* non-crystalline ZrF4, reaction ZrI2* + F* + SiI4(g) → ZrI3* + SiFI3(g) at a top Zr atom (originally bonded to 6 F), periodic surface cell, 1.39 nm² in area: rev-vdW-DF2//r2SCAN+rVV10 (remark: not checked against measurements; one site of one small amorphous model) ligand-uptake reaction energy 0.55 eV
* YF3(010) with one added YF3 unit, reaction Y(acac)* + F* + Hacac(g) → Y(acac)2* + HF(g) at the added Y atom (originally bonded to 6 F), periodic surface cell, 1.66 nm² in area: ωB97M-V//r2SCAN+rVV10 (remark: not checked against measurements) ligand-uptake reaction energy -0.12 eV
* F-covered monoclinic HfO2(-111), 18.3 F atoms/nm², reaction Hf(PEt3)* + PEt3(g) → Hf(PEt3)2* at a top Hf atom (originally bonded to 6 F; already out on the surface, 6.3 Å from its lattice site), for a reconstructed variant of the surface, lateral cell area 1.31 nm²: r2SCAN+rVV10 (remark: not checked against measurements; crowded by its periodic images; the surface has many rebuilt forms, and lower ones may exist; the surface is metastable, as it has a lower form) ligand-uptake reaction energy -1.59 eV
* fluorinated anatase TiO2(101), with 10.3 F per nm², reaction TiH* + F* + H2(g) → TiH2* + HF(g) at a top Ti atom (originally bonded to 4 O and 2 F), 1.16 nm² cell: RPBE//r2SCAN+rVV10 (remark: not checked against measurements; a state may be metastable) ligand-uptake reaction energy 1.52 eV